Calculated properties

* Ba2CaO3 in P-3m1, #164, interstitial C: r2SCAN single-atom carbon binding energy in the host -3.78 eV, ΔV on adding one C atom 26.6 Å³, change in total cell magnetisation on addition of one carbon atom 2 Bohr magnetons
* Ni5Pt7 in C2/m, #12, interstitial C: r2SCAN single-atom carbon binding energy in the host -1.25 eV, ΔV on adding one C atom 6.2 Å³, change in total cell magnetisation on addition of one carbon atom -2.97 Bohr magnetons
* ZrNb5C4 in C2/m, #12, C interstitial: r2SCAN single-atom carbon binding energy in the host 1.91 eV, ΔV on adding one C atom 2.6 Å³, change in total cell magnetisation on addition of one carbon atom 0.00 Bohr magnetons
* Sc2Tc3Si4 in P21/c, interstitial C: r2SCAN single-atom carbon binding energy in the host -1.42 eV, ΔV on adding one C atom 5.8 Å³, change in total cell magnetisation on addition of one carbon atom 0.00 Bohr magnetons
* PtB in R-3m, #166, interstitial C: r2SCAN single-atom carbon binding energy in the host -2.96 eV, ΔV on adding one C atom 13.3 Å³, change in total cell magnetisation on addition of one carbon atom 0.00 Bohr magnetons
* Nb3Al2C in P4132, #213, C interstitial: r2SCAN single-atom carbon binding energy in the host -1.74 eV, ΔV on adding one C atom 6.3 Å³, change in total cell magnetisation on addition of one carbon atom 0.00 Bohr magnetons
* ordered NiGe0.125Si0.875 in P-1, #2, interstitial C: r2SCAN single-atom carbon binding energy in the host -3.07 eV, ΔV on adding one C atom 9.3 Å³, change in total cell magnetisation on addition of one carbon atom 0.00 Bohr magnetons
* La2NiO4 in Cmce, interstitial C: r²SCAN+U single-atom carbon binding energy in the host -3.94 eV, ΔV on adding one C atom 9.8 Å³, change in total cell magnetisation on addition of one carbon atom 0.00 Bohr magnetons
* InGaO2 in R-3m, interstitial C: r2SCAN (remark: may include the filling of a band) single-atom carbon binding energy in the host -5.10 eV
* alpha-Ta5Si3, interstitial C: r2SCAN single-atom carbon binding energy in the host -1.68 eV, ΔV on adding one C atom 8.7 Å³, change in total cell magnetisation on addition of one carbon atom 0.00 Bohr magnetons
* Ba2Zn2P3 in C2/m, #12, interstitial C: r²SCAN+rVV10 (remark: with the framework broken) single-atom carbon binding energy in the host -1.92 eV
* MgZr4N5 in I4/m, #87, interstitial C: r2SCAN single-atom carbon binding energy in the host -3.78 eV, ΔV on adding one C atom 10.6 Å³, change in total cell magnetisation on addition of one carbon atom 0.00 Bohr magnetons
* Ca5Ni2Sb in I4/mcm, #140, interstitial C: PBEsol single-atom carbon binding energy in the host -0.07 eV, ΔV on adding one C atom 9.3 Å³, change in total cell magnetisation on addition of one carbon atom 0.00 Bohr magnetons
* NiPdSi2 in P21/m, interstitial C: r2SCAN single-atom carbon binding energy in the host -2.26 eV, ΔV on adding one C atom 8.0 Å³, change in total cell magnetisation on addition of one carbon atom 0.00 Bohr magnetons
* ScHf5N4 in C2/m, #12, interstitial C: LDA single-atom carbon binding energy in the host 2.78 eV, ΔV on adding one C atom 1.9 Å³, change in total cell magnetisation on addition of one carbon atom 0.00 Bohr magnetons
* Ni2Pt3 in P-1, #2, interstitial C: r2SCAN single-atom carbon binding energy in the host -1.52 eV, ΔV on adding one C atom 6.1 Å³, change in total cell magnetisation on addition of one carbon atom -2.82 Bohr magnetons
* hcp Fe in P63/mmc, #194, interstitial C: r2SCAN single-atom carbon binding energy in the host 0.67 eV, ΔV on adding one C atom 5.0 Å³, change in total cell magnetisation on addition of one carbon atom -2.21 Bohr magnetons
* YHf3N4 in P63/mmc, #194, interstitial C: r2SCAN (remark: with one N atom pushed out of its site) single-atom carbon binding energy in the host -3.50 eV, ΔV on adding one C atom 11.5 Å³
* Hf2Ti3Si4 in P21/c, #14, interstitial C: r2SCAN single-atom carbon binding energy in the host -0.97 eV, ΔV on adding one C atom 4.3 Å³, change in total cell magnetisation on addition of one carbon atom 0.00 Bohr magnetons
* CuAg in P4/nmm, #129, interstitial C: r2SCAN single-atom carbon binding energy in the host -2.29 eV, ΔV on adding one C atom 11.4 Å³, change in total cell magnetisation on addition of one carbon atom 0.00 Bohr magnetons
* V12Al3C8 in P63/mcm, interstitial C: r2SCAN single-atom carbon binding energy in the host -0.40 eV, ΔV on adding one C atom 1.1 Å³, change in total cell magnetisation on addition of one carbon atom 0.00 Bohr magnetons
* Ge2SbTe4 in C2/m, #12, interstitial C: r²SCAN+rVV10 single-atom carbon binding energy in the host -2.51 eV, ΔV on adding one C atom 7.3 Å³, change in total cell magnetisation on addition of one carbon atom 0.00 Bohr magnetons
* Ca3Pd4Bi8 in Pbam, #55, interstitial C: r²SCAN+rVV10 single-atom carbon binding energy in the host -3.30 eV, ΔV on adding one C atom 14.4 Å³, change in total cell magnetisation on addition of one carbon atom 0.00 Bohr magnetons
* Mg3CdTe4 in P-4m2, interstitial C: r²SCAN+rVV10 single-atom carbon binding energy in the host -5.09 eV, ΔV on adding one C atom 13.7 Å³, change in total cell magnetisation on addition of one carbon atom 2 Bohr magnetons
* Y3Zn7Ga4 in C2/m, #12, interstitial C: r2SCAN single-atom carbon binding energy in the host -1.42 eV, ΔV on adding one C atom 10.3 Å³, change in total cell magnetisation on addition of one carbon atom 0.00 Bohr magnetons
* Sc2Zn3Ga3 in Pmmm, #47, interstitial C: MS2 single-atom carbon binding energy in the host -1.52 eV, ΔV on adding one C atom 9.9 Å³, change in total cell magnetisation on addition of one carbon atom 0.00 Bohr magnetons
* rocksalt CrN, interstitial C: r2SCAN single-atom carbon binding energy in the host -5.36 eV, ΔV on adding one C atom 11.3 Å³, change in total cell magnetisation on addition of one carbon atom 0.00 Bohr magnetons
* Zr5O2N5 in C2/m, #12, interstitial C: r2SCAN single-atom carbon binding energy in the host -2.39 eV, ΔV on adding one C atom 1.4 Å³, change in total cell magnetisation on addition of one carbon atom 0.00 Bohr magnetons
* Ti4GaN2 in Cmcm, #63, interstitial C: r2SCAN single-atom carbon binding energy in the host -1.30 eV, ΔV on adding one C atom 6.8 Å³, change in total cell magnetisation on addition of one carbon atom 0.00 Bohr magnetons
* Sc2ZrN3 in Immm, #71, interstitial C: r2SCAN single-atom carbon binding energy in the host -4.30 eV, ΔV on adding one C atom 13.0 Å³, change in total cell magnetisation on addition of one carbon atom 0.00 Bohr magnetons
* Ti2V3C4 in C2/m, #12, C interstitial: r2SCAN single-atom carbon binding energy in the host 0.80 eV, ΔV on adding one C atom 2.3 Å³, change in total cell magnetisation on addition of one carbon atom 0.00 Bohr magnetons
* Fe5Al in C2/m, #12, interstitial C: r2SCAN single-atom carbon binding energy in the host -0.63 eV, ΔV on adding one C atom 4.9 Å³, change in total cell magnetisation on addition of one carbon atom -1.69 Bohr magnetons